amorphous InGaZnO4 of low density (4.75 g/cm³), O atom (bonded to 2 In, 1 Ga and 1 Zn; 3.38 Å from the defect) at an O vacancy (charge +2; the missing O was bonded to 1 In and 3 Zn; nearest metals Zn at 2.0 Å, Zn at 2.5 Å, In at 2.5 Å, Zn at 2.9 Å and Zn at 3.2 Å) | HSE06 on r2SCAN geometries (remark: such values missed their lab check; a learned potential made the glass) | C_Q(¹⁷O) 3.54 MHz
BN (F-43m), C on N's site next to interstitial H, charge -1, spin 1/2, about Cs symmetry, nucleus: N with 1 H at 1.04 Å and 3 B at 1.53 Å, 2.38 Å from the atom with the most spin | PBEsol on HSE06 geometries (remark: this charge is never the stable one; the sign means little, as η is near 1) | ¹⁴N nuclear quadrupole coupling constant 0.40 MHz
2H-phase MoSe2 (P63/mmc) with 4.17% Mn-for-Mo substitution (dopant concentration 6.7×10²⁰ cm⁻³), bulk layered, fixed cell of the undoped crystal (r2SCAN+rVV10), periodic neutral dopants, C2v site, SOC excluded | r2SCAN on r2SCAN+rVV10 geometries (remark: not checked against measurements; another form is close in energy, and other methods may prefer it; the valence band edge is ill-defined) | calculated mean energy of the majority-spin Mn d level in the gap above the valence band edge 0.93 eV | calculated minimum energy of the spin-majority Mn d level in the band gap, measured from the valence band maximum 0.77 eV | calculated highest energy of the majority-spin Mn d-like gap state above the top of the valence band 1.06 eV | fractional occupation of the majority-spin Mn d level within the gap 0.0 % | manganese share of the majority-spin Mn d band in the band gap 38 %
zinc-blende GaSb, Ga-site Ti, net magnetization 1 μB (q = 0), 2 μB (q = -1) | DFT-r2SCAN | mass-weighted lattice relaxation ΔQ between the 0 and -1 charge states 1.32 amu^½ Å | maximum atomic displacement between charge states 0 and -1 0.03 Å
CH3CH2OH* → CH2CH2OH* + H* on Mo(110) already carrying 1.7 × 10¹⁴ C6H6/cm², cell cross-section 1.75 nm^2 | optB88-vdW//rev-vdW-DF2 (remark: the same calculation in rev-vdW-DF2 missed its lab check on clean surfaces' barriers; any barrier to entering the layer is left out) | TS energy vs. gas-phase reactant -0.05 eV
alpha-quartz SiO2 (No. 154), defect pair of O-site C and interstitial Cu, total magnetic moment 0 μB for q = +3 and 1 μB for q = +2, metastable configuration at q = +2 | DFT-r2SCAN (remark: the same atoms are lower as another defect; a lower electronic state was found; the pair isn't bound at some charges; an unsure charge correction; such values missed their lab check) | relaxation energy in charge state +3, from the equilibrium geometry of charge state +2 1.24 eV | relaxation energy in charge state +2, from the equilibrium geometry of charge state +3 1.44 eV
zinc-blende AlAs (F-43m), Be on Al's site next to a vacancy of As, charge +2, atom: As with 1 Be at 2.21 Å and 3 Al at 2.45 to 2.48 Å, 2.2 Å from the defect | r2SCAN ΔSCF (remark: such values missed their lab check; one k-point can split like atoms by about 0.3 eV) | As 3d core-level shift relative to the perfect crystal 0.39 eV | initial-state contribution to the As 3d core-level shift relative to the perfect crystal 0.36 eV | final-state relaxation contribution to the As 3d BE shift from the perfect-lattice value 0.03 eV
wurtzite AlN with 16.7% Mg and 16.7% Si on the cation sublattice, ε = -1% (biaxial), (0001) film, Al32Mg8Si8N48 SQS supercell, collective wurtzite-to-wurtzite inversion via the layered-hexagonal geometry | r2SCAN+rVV10 | mean anion shift relative to the cation sublattice 1.211 Å | effective charge per anion over the polarisation reversal path -2.96 e
oxygen interstitial close to the amorphous ZrO2/amorphous SiO2 interface, depth of 0.6 Å in amorphous ZrO2 from interface 1, 2 O neighbor(s) in charge state +2, 2 Si and 1 Zr neighbor(s) in charge state -2 | TASK (remark: one site in one model; includes a wider rearrangement of the stack; the defect moves or rebonds away from this site; not converged with the cell's size; an unsure charge correction; its depth differs with its charge; the same calculation in HSE06 missed its lab check) | effective correlation energy U for defect charge q = -1 -1.13 eV
AlH(CH3)Cl on η2-CuAl(001) with mixed Al/Cu termination (cell axes ordered b < c < a) | detailed balance with unit sticking on RPBE//rev-vdW-DF2 (remark: the same calculation in rev-vdW-DF2 missed its lab check on binding energies) | log10 k_des (s⁻¹) at 200 °C 3.9 | log10 k_des (s⁻¹) at 300 °C 6.2 | log10 k_des (s⁻¹) at 400 °C 7.8
germanium (100) surface in the 2×1 reconstruction with one hydrogen atom at each end of every dimer, etch step (*Ge)2(*GeH)Ge• + SF4(g) → (*Ge)2(*GeH)GeF + SF3(g) (the dangling bond taking F from SF4), supercell cross-section 1.28 nm² | r2SCAN+rVV10 (remark: a structure isn't fully relaxed; its k-points omit Γ, so the gap may be too wide) | E_HOMO − E_vac of the slab (after the step, any gaseous product desorbed) -5.22 eV | lowest unoccupied energy level of the slab relative to vacuum after the reaction step and removal of any gaseous product -3.82 eV
gaseous CrOF4, name: tetrafluorooxochromium | binary-encounter-Bethe (BEB) theory on G0W0 levels//ωB97X-D3(BJ) (remark: not checked against measurements) | σ_ion (total, electron impact, 200 eV) 8.68 Å² | σ_ion (total, electron impact, 500 eV) 5.86 Å² | σ_ion (total, electron impact, 1000 eV) 3.76 Å²
monoclinic As2Se3 (No. 14), As-site Au, 4e Wyckoff site, 3 Se neighbours, mean distance 2.43 Å | DD-RSH-CAM | closest gold–selenium distance, charge state -2 2.45 Å | off-centre displacement of the Au atom at charge -2 1.30 Å
Si3Ge in the P-4m2 structure with 6.25% substitution of Ge by O (7.5×10²⁰ cm⁻³), ordered alloy, periodic array of neutral dopants, at the undoped r2SCAN lattice, site symmetry mm2, no spin-orbit coupling | HSE06 on r2SCAN geometries (remark: not checked against measurements; one dopant per cell can't show mixed charge states) | number of free charge carriers in the host bands per impurity atom 0.00
cubic GaAs, Ga-site W, charge -1, atom: As with 1 W at 2.43 Å and 3 Ga at 2.46 Å, 2.4 Å from the defect | DFT-r2SCAN | ground-state partial charge on arsenic from Bader analysis -0.67 e | As Bader charge variation ΔQ with respect to the perfect lattice 0.00 e
gas-phase dissociative ionization e⁻ + CoCp(chd) → Co(chd) + Cp⁺ + 2 e⁻, chd: 1,3-cyclohexadiene | PBE0-D3(BJ)//ωB97X-D3(BJ) (remark: not checked against measurements; the double hybrid and the other functionals disagree; a ground state's spin is unsure) | thermochemical threshold Eth(0 K) 12.24 eV
Ga vacancy with added 3 H near the interface of Al2O3 on As-terminated In0.5Ga0.5As(001), 5.4 Å beneath the top (001) surface of In0.5Ga0.5As, As-terminated, in contact with Al2O3, interface 1 | HISS (remark: one site in one model; shallow levels aren't counted) | sole stable charge state within the In0.5Ga0.5As band gap 0.00 e
beta-Ga2O3 (C2/m), C on O's site next to Si on Ga's site, charge -1, at a 4-fold site of O and a 4-fold site of Ga, Cs symmetry, atom: the defect's Si, with 3 O and 1 C as neighbours | DFT-r2SCAN | on-site IFC along the stiffest principal axis (rest of the lattice fixed) 38.4 eV/Å² | intermediate principal value of the onsite force-constant tensor Φii (all other atoms clamped) 35.1 eV/Å² | minimum principal value of the onsite force-constant tensor Φii (all other atoms clamped) 30.4 eV/Å²
a-HfO2-coated a-InGaZnO4, O atom (bonded to 1 H at 0.97 Å, 1 Ga at 1.94 Å, 1 Zn at 2.06 Å and 1 In at 2.29 Å; bonded to the added H; 5.5 Å into the amorphous InGaZnO4 from the interface) at an O vacancy with added 2 H (charge +2; 5.1 Å into the amorphous InGaZnO4 from the interface) in a stack | PBEsol ΔSCF on HSE06 geometries (remark: atoms' shifts narrowly missed their lab check; one small model of the interface; includes a wider rearrangement of the stack; the passivant doesn't stay bonded at the defect) | ΔBE(O 1s) vs. the interior mean of defect-free amorphous InGaZnO4 2.25 eV | ΔE_init(O 1s) relative to the mean binding energy inside defect-free a-InGaZnO4 1.66 eV | screening contribution to the O 1s binding-energy shift with respect to the average inside the a-InGaZnO4 without the defect 0.59 eV
atomic I adsorbed on Al/Rh-terminated RhAl(110) precovered with 8.9 O per nm², 1.01 nm² cell | optB88-vdW//rev-vdW-DF2 (remark: the same calculation in rev-vdW-DF2 missed its lab check on clean surfaces; the surface itself rearranges; may include a further rebuilding of the surface) | adsorption energy, with more negative values meaning stronger binding -2.47 eV | coverage-induced change in adsorption energy from the clean surface (positive if weaker) 0.60 eV
gas-phase dissociative ionization e⁻ + VCl3(SMe) → VCl3 + SMe⁺ (rearranged) + 2 e⁻ | CCSD(T)//ωB97X-D3(BJ) (remark: not checked against measurements; some of this molecule's thresholds have a large triples correction) | thermochemical threshold Eth(0 K) 10.42 eV
initially adsorbate-free W(110) slab with O added at an areal density of 3.5 nm⁻², recoil ejection of W from the surface, θ = 0° kick along the outward normal to W, anchored by 10 W-W and 1 W-O bonds, 1.15 Å below the highest atom, 0.85 nm² cell, 0 K | r2SCAN molecular dynamics (remark: not checked against measurements; the free atom's calculated spin isn't the real one's) | estimated final outward KE of ejected W following a recoil of 12.17 eV 0.26 eV | estimated final outward KE of ejected W following a recoil of 13.54 eV 0.36 eV | estimated kinetic energy of outward center-of-mass motion of escaped WO for a recoil of 14.28 eV 0.66 eV | estimated final outward KE of ejected W following a recoil of 15.07 eV 0.24 eV
H-covered (0001) surface of InN, reaction H* → H(g) (desorption of a radical) at a surface In atom, 75% H coverage of the top-layer atoms, lateral cell area 1.30 nm² | rev-vdW-DF2//r2SCAN+rVV10 (remark: not checked against measurements) | desorption reaction energy 2.50 eV
antipolar orthorhombic (Pbca) HfO2 with Al on 3.12% of the cation sites, Y on 3.12% of the cation sites and compensating vacancies on 1.56% of the O sites, stress-free, one quasi-random Hf30AlYO63 cell | r2SCAN+rVV10 | effective coordination number of Al 4.9 | average bond distance of Al to its bonded neighbors 1.900 Å | effective coordination number of Hf 6.7 | average bond distance of Hf to its bonded neighbors 2.129 Å | effective coordination number of Y 6.9 | average bond distance of Y to its bonded neighbors 2.270 Å